Calculations on the (100) face of Si$_2$V$_3$ in P4/mbm, #127 (12.6 Å film) with DFT (r2SCAN) yield a N(E) within ~0.2 eV of E$_F$ of 0.715 states/eV per atom. Calculations on the (100) face of AuNb$_8$ in I4/mmm, #139 (19.3 Å film) with hybrid DFT (HSE06) yield a N(E) within ~0.2 eV of E$_F$ of 0.812 states/eV per atom. Calculations on the (110) surface of BaCaAu2 in Fm-3m (5.3 Å film) with MS0 (remark: doubtful) yield a N(E) within ~0.2 eV of E$_F$ of 0.704 states/eV per atom. Calculations on the (10-10) face of kotulskite (PdTe) in P6$_3$/mmc, #194 (7.2 Å film) with DFT (PBEsol) yield a N(E) within ~0.2 eV of E$_F$ of 0.531 states/eV per atom. Calculations on the (10-10) surface of Ca2RhAl3 in P63/mmc (4.8 Å film) with HSE12s (remark: doubtful) yield a N(E) within ~0.2 eV of E$_F$ of 0.783 states/eV per atom. With DFT (r2SCAN), we obtain for the (010) surface of AuAl in Pnma (8.8 Å film) (remark: doubtful) a N(E) within ~0.2 eV of E$_F$ of 0.243 states/eV per atom. Calculations on the (100) face of As$_2$LaNi in P4/nmm, #129 (4.0 Å film) with mBEEF yield a N(E) within ~0.2 eV of E$_F$ of 0.451 states/eV per atom. Calculations on PtCu3 in P63/mmc with r2SCAN+SOC yield a N(E) within ~0.2 eV of E$_F$ of 0.353 states/eV per atom. With DFT (PBEsol), we obtain for a (10-10)-oriented film of CuIn (about 11 Å thick, with Au for the outermost In) a N(E) within ~0.2 eV of E$_F$ of 0.407 states/eV per atom. With BEEF-vdW, we obtain for the (001) face of CaGa$_2$Pt in Cmcm, #63 (13.8 Å film) (remark: doubtful) a N(E) within ~0.2 eV of E$_F$ of 0.475 states/eV per atom. With DFT (LDA), we obtain for GeTi$_2$ in I4/mmm, #139 a N(E) within ~0.2 eV of E$_F$ of 0.972 states/eV per atom. With WC, we obtain for the (001) surface of La2Au in Pnma (18.8 Å film) a N(E) within ~0.2 eV of E$_F$ of 1.086 states/eV per atom. Calculations on a (001)-oriented film of Ir$_2$Rh (about 11 Å thick) with DFT (LDA) yield a N(E) within ~0.2 eV of E$_F$ of 1.123 states/eV per atom. Calculations on a (010)-oriented film of CrPt$_5$ (about 12 Å thick, with Ni for the outermost Pt) with PBEsol+SOC yield a N(E) within ~0.2 eV of E$_F$ of 1.354 states/eV per atom, a maximum atom-resolved spin moment of 2.166 Bohr magnetons and a largest single-atom μ$_{orb}$ (magnitude) of 0.065 Bohr magnetons. With hybrid DFT (HSE06), we obtain for Ag3Al in C2/c a N(E) within ~0.2 eV of E$_F$ of 0.228 states/eV per atom. Calculations on the (10-10) surface of Y2Pt4InGa in P-3m1 (11.5 Å film) with optB86b-vdW yield a N(E) within ~0.2 eV of E$_F$ of 0.516 states/eV per atom. Calculations on Ag$_2$GeHgSeTe$_3$ in Cm, #8 with vdW-DF2 yield a N(E) within ~0.2 eV of E$_F$ of 0.079 states/eV per atom. Calculations on the (100) face of NbTa$_3$V in C2/m, #12 (6.6 Å film) with r2SCAN+SOC yield a N(E) within ~0.2 eV of E$_F$ of 1.427 states/eV per atom. Calculations on a (11-20)-oriented film of Ga$_2$Ir$_2$MgSc (about 9 Å thick, with Al for the outermost Ga) with DFT (PBEsol) (remark: doubtful) yield a N(E) within ~0.2 eV of E$_F$ of 0.396 states/eV per atom. With WC, we obtain for Ru in R-3m, #166 a N(E) within ~0.2 eV of E$_F$ of 0.867 states/eV per atom and an average Fermi velocity of 5.413 10⁵ m/s. Calculations on the (001) face of AgCaSr in C2/m, #12 (14.5 Å film) with DFT (PBEsol) yield a N(E) within ~0.2 eV of E$_F$ of 0.807 states/eV per atom. Calculations on the (001) surface of Zr2IrP in P21/m (14.1 Å film) with DFT (r2SCAN) yield a N(E) within ~0.2 eV of E$_F$ of 0.595 states/eV per atom. Calculations on a (100) film of MgPt2In (about 8 Å thick ({110} on the underlying tetragonal axes), with Cd for the outermost In) with MS-PBEl yield a N(E) within ~0.2 eV of E$_F$ of 0.408 states/eV per atom. With DFT (r2SCAN), we obtain for RhTi$_2$W in P4/mmm, #123 a N(E) within ~0.2 eV of E$_F$ of 0.613 states/eV per atom and an average Fermi velocity of 4.223 10⁵ m/s.